First-principles data

At the PBE0-D3(BJ)//ωB97X-D3(BJ) level, the gas-phase ion-pair formation e⁻ + InH2(SiMe3) → InH(SiMe3)⁺ + H⁻ + e⁻ (remark: not checked against measurements) shows a thermodynamic threshold energy at 0 K of 7.92 eV. According to ωB97M-V//ωB97X-D3(BJ), the electron-induced dipolar dissociation of gaseous CH2FCN into F⁻ and CH2CN⁺ (parent molecule: fluoroacetonitrile) (remark: not checked against measurements) has a thermodynamic threshold energy at 0 K of 11.08 eV. At the ωB97M-V//ωB97X-D3(BJ) level, the gas-phase dissociative electron attachment e⁻ + Zr(NH2)2(NMe2) → Zr(NH2)(NMe2)⁻ + NH2 (remark: not checked against measurements) shows a thermodynamic threshold energy at 0 K of 4.03 eV. According to CCSD(T)//ωB97X-D3(BJ), the gas-phase dissociative electron attachment e⁻ + MoCpCl → MoCp + Cl⁻ (remark: not checked against measurements) has a thermodynamic threshold energy at 0 K of 1.88 eV. At the CCSD(T)//ωB97X-D3(BJ) level, the gas-phase ion-pair formation e⁻ + SiMe2(NEt2) → SiMe(NEt2)⁺ + CH3⁻ + e⁻ (remark: not checked against measurements) shows a thermodynamic threshold energy at 0 K of 9.39 eV. At the CCSD(T)//ωB97X-D3(BJ) level, ion-pair production in the gas phase (e + IrBr(CO)3 → CO⁺ + IrBr(CO)2⁻ + e) (remark: not checked against measurements) shows a thermodynamic threshold energy at 0 K of 13.30 eV. At the PBE0-D3(BJ)//ωB97X-D3(BJ) level, the F-loss channel forming IrF3⁻ in DEA to gaseous IrF4 (remark: not checked against measurements; a ground state's spin is unsure) shows a thermodynamic threshold energy at 0 K of 1.03 eV. According to CCSD(T)//ωB97X-D3(BJ), the gas-phase dissociative ionization e⁻ + SeBr → Se + Br⁺ + 2 e⁻ (remark: not checked against measurements) has a thermodynamic threshold energy at 0 K of 13.88 eV. At the PBE0-D3(BJ)//ωB97X-D3(BJ) level, the gas-phase dissociative electron attachment e⁻ + MeOCH2CH2OMe → CH3OCHCH2OCH3 + H⁻ (parent molecule: 1,2-dimethoxyethane) (remark: not checked against measurements) shows a thermodynamic threshold energy at 0 K of 3.23 eV. At the r2SCAN-D4//ωB97X-D3(BJ) level, the gas-phase dissociative electron attachment e⁻ + La(OH)2 → La(OH) + OH⁻ (remark: not checked against measurements) shows a thermodynamic threshold energy at 0 K of 3.50 eV. At the B2GP-PLYP-D3(BJ)//ωB97X-D3(BJ) level, the gas-phase dissociative ionization e⁻ + GeH2(iBu) → GeH(iBu) + H⁺ + 2 e⁻ (remark: not checked against measurements) shows a thermodynamic threshold energy at 0 K of 15.92 eV. At the ωB97M-V//ωB97X-D3(BJ) level, the gas-phase dissociative electron attachment e⁻ + C2H3F → CH2=CF⁻ + H (parent molecule: fluoroethylene) (remark: not checked against measurements) shows a thermodynamic threshold energy at 0 K of 3.22 eV.